Computed values

r²SCAN gives tetragonal La2MgO4(001) [I4/mmm, tetragonal] (top layer O, then La, from the bulk band edges) an electron affinity (EA) of 1.96 eV.